hexagonal GaN, (Li$_\text{i}$–Li$_\text{Ga}$) defect complex, charge +1, spin 1, about Cs symmetry, nucleus: Ga with 4 N at 1.91 to 2.00 Å and 1 Li at 2.48 Å, 2.0 Å from the atom with the most spin by HSE06 (remark: the isotropic part lacks core polarization) → ⁶⁹Ga principal hyperfine coupling constant (smallest in magnitude) -43.0 MHz, ⁶⁹Ga A-tensor eigenvalue of intermediate magnitude -47.3 MHz, ⁶⁹Ga principal hyperfine coupling constant (largest in magnitude) -48.1 MHz
zincblende GaP, (H$_\text{i}$–V$_\text{P}$) defect complex, charge +1, spin 1/2, about Cs symmetry, nucleus: Ga with 3 P at 2.31 to 2.32 Å, 4.03 Å from the atom with the most spin, mean of 2 alike by HSE06 (remark: this charge is never the stable one; the isotropic part lacks core polarization) → ⁶⁹Ga principal hyperfine coupling constant (smallest in magnitude) 36.5 MHz, ⁶⁹Ga A-tensor eigenvalue of intermediate magnitude 37.8 MHz, ⁶⁹Ga principal hyperfine coupling constant (largest in magnitude) 82.1 MHz